formula  symmetry  system  theory  remark  result
SiC2N4  Pn-3m  +3% biaxial strain in the (001) plane, other dimensions held  PBEsol+D3(BJ)  -  ΔE vs. the undeformed cell 23.64 meV per atom; mean biaxial stress (tension positive) 5.873 GPa
36H-silicon carbide  P3m1  +1% biaxial strain in the (0001) plane  r²SCAN  -  ΔE vs. the undeformed cell 3.927 meV per atom; mean biaxial stress (tension positive) 5.976 GPa
Co$_3$Ni  P-6m2  +0.5% biaxial strain in the (0001) plane  MEAM (force field)  -  ΔE vs. the undeformed cell 0.636 meV per atom; mean biaxial stress (tension positive) 1.823 GPa
Mn2Ga5  P4/mbm  +1.2% biaxial strain in the (110) plane  r²SCAN  doubtful  ΔE vs. the undeformed cell 2.581 meV per atom; mean biaxial stress (tension positive) 2.175 GPa
Co$_2$WSi$_3$  P-4m2  +1.6% biaxial strain in the (001) plane  r²SCAN  -  ΔE vs. the undeformed cell 8.022 meV per atom; mean biaxial stress (tension positive) 5.942 GPa
Hf$_3$ZrPd$_4$Ge$_4$  Pm  -0.5% biaxial strain in the (001) plane  PET-OMat-S (machine-learned potential)  -  ΔE vs. the undeformed cell 0.706 meV per atom; mean biaxial stress (tension positive) -1.332 GPa
indium monoselenide  I4/mmm  -3% biaxial strain in the (110) plane, other dimensions held  PET-MAD-S 1.6 (machine-learned potential)  -  ΔE vs. the undeformed cell 23.27 meV per atom; mean biaxial stress (tension positive) -5.521 GPa
SrAg$_3$Al$_2$  P6/mmm  +3% uniaxial strain along [0001]  MACE-MPA-0 (machine-learned potential)  -  ΔE vs. the undeformed cell 4.094 meV per atom; uniaxial stress (tension positive) 2.064 GPa
Ir3CuAl6  P3m1  +2% biaxial strain in the (0001) plane, other dimensions held  MACE-MPA-0 (machine-learned potential)  -  ΔE vs. the undeformed cell 13.32 meV per atom; mean biaxial stress (tension positive) 6.482 GPa
Ni$_3$CuAl$_6$  P3m1  +0.75% shear strain between [1-100] and [0001]  EAM (force field)  -  ΔE vs. the undeformed cell 0.051 meV per atom; stress in shear 0.141 GPa
Co$_6$NiTa$_2$V$_2$  P3m1  -4.5% biaxial strain in the (0001) plane, other dimensions held  MACE-MPA-0 (machine-learned potential)  -  ΔE vs. the undeformed cell 94.80 meV per atom; mean biaxial stress (tension positive) -29.88 GPa
LuAgO2  P63/mmc  +1.12% shear strain between [0001] and [1-100]  PBEsol  -  ΔE vs. the undeformed cell 0.060 meV per atom; stress in shear 0.113 GPa